Computed values

crystal; symmetry; theory; remark; ΔE_mix vs. I4/mmm Ga2AlP2As and I4/mmm Ga2AlP2Sb [meV per atom]
Ga4Al2P4SbAs; Cmmm; PBEsol; doubtful: the cell and its end members may not have kept one structure; 8.166